Computed values

Na2LiMoF6 in P21/c / r2SCAN+U (remark: the magnetic order is undecided) / net magnetization 0.3 μB/atom
CsIrF<sub>4</sub> in P4/mbm, tetragonal / r2SCAN+rVV10 / net magnetization 0.0 μB/atom
Rb₂RhCl₆ in Fm-3m, #225 / r2SCAN+rVV10 / net magnetization 0.1 μB/atom
Ti<sub>8</sub>NbC in R-3m, rhombohedral / DFT-r2SCAN / net magnetization 0.0 μB/atom
Y<sub>3</sub>RhAl<sub>5</sub> in R3m, rhombohedral / DFT-r2SCAN / net magnetization 0.0 μB/atom
Ta<sub>4</sub>Os<sub>4</sub>Ir<sub>5</sub>Pt<sub>3</sub> in P-42m, tetragonal / DFT-PBE / net magnetization 0.0 μB/atom
Ba<sub>3</sub>BiO<sub>3</sub>Br<sub>3</sub> in Pnma, orthorhombic / r2SCAN+rVV10 / net magnetization 0.0 μB/atom
LaAcAg<sub>2</sub>Sb<sub>4</sub> in Cm, monoclinic / r2SCAN+rVV10 / net magnetization 0.0 μB/atom
TiICl2 in Cmcm / r2SCAN+U+rVV10 / net magnetization 0.0 μB/atom
BaZn(OH)<sub>4</sub> in P4bm, tetragonal / r2SCAN+rVV10 / net magnetization 0.0 μB/atom
cobalt monoboride in Pnma, orthorhombic / DFT-r2SCAN / net magnetization 0.0 μB/atom
Y<sub>3</sub>PS<sub>3</sub> in R3c, rhombohedral / DFT-r2SCAN / net magnetization 0.0 μB/atom
Cs2MnRhH6 in C2/m / DFT-r2SCAN / net magnetization 0.4 μB/atom
Ho<sub>3</sub>InNF in P4/mmm, tetragonal / DFT-r2SCAN (remark: 4f moments left out) / net magnetization 0.0 μB/atom
GdRe<sub>4</sub>Si<sub>2</sub> in P4<sub>2</sub>/mnm, tetragonal / DFT-r2SCAN (remark: the magnetic order is undecided) / net magnetization 0.0 μB/atom
Rb<sub>4</sub>Mn<sub>3</sub>F<sub>11</sub> in P4mm, tetragonal / r2SCAN+U / net magnetization 0.2 μB/atom
Al<sub>3</sub>PSe<sub>3</sub> in Cm, monoclinic / DFT-HSE06 / net magnetization 0.0 μB/atom
Ti<sub>2</sub>NiSi<sub>2</sub> in P4/mbm, tetragonal / DFT-r2SCAN / net magnetization 0.0 μB/atom
LiCuCl4 in P-1 / r2SCAN+rVV10 / net magnetization 0.0 μB/atom
Np<sub>3</sub>Pd<sub>2</sub>As<sub>2</sub>Te in R-3m, rhombohedral / DFT-PBE / net magnetization 1.6 μB/atom
Ba<sub>5</sub>CdGe<sub>3</sub> in P6<sub>3</sub>/mcm, hexagonal / DFT-r2SCAN / net magnetization 0.1 μB/atom
VN<sub>2</sub>H<sub>2</sub> in P-3m1, trigonal / DFT-r2SCAN (remark: the magnetic order is undecided) / net magnetization 0.2 μB/atom
InGa<sub>3</sub>N<sub>4</sub> in Pmn2<sub>1</sub>, orthorhombic / DFT-HSE06 / net magnetization 0.0 μB/atom
cubic potassium borohydride in F-43m, cubic / DFT-PBE / net magnetization 0.0 μB/atom
FeNiGe in Cmcm, orthorhombic / DFT-r2SCAN / net magnetization 0.9 μB/atom
ErS<sub>2</sub> in P4/nmm, tetragonal / DFT-PBEsol (remark: 4f moments left out) / net magnetization 0.0 μB/atom
Na<sub>3</sub>TaSe<sub>4</sub> in I-43m, cubic / DFT-r2SCAN / net magnetization 0.0 μB/atom
CsBiTa<sub>2</sub>O<sub>7</sub> in Pmm2, orthorhombic / DFT-r2SCAN / net magnetization 0.0 μB/atom
GaAl<sub>3</sub>O<sub>6</sub> in R-3, rhombohedral / DFT-r2SCAN / net magnetization 0.0 μB/atom
CaCeRhAs2 in P63mc / DFT-r2SCAN / net magnetization 0.0 μB/atom
CdSi<sub>2</sub>As<sub>2</sub> in I4<sub>1</sub>/amd, tetragonal / DFT-r2SCAN / net magnetization 0.0 μB/atom
Sr<sub>2</sub>Ni<sub>5</sub>O<sub>12</sub> in C2/m, monoclinic / r2SCAN+rVV10 / net magnetization 0.0 μB/atom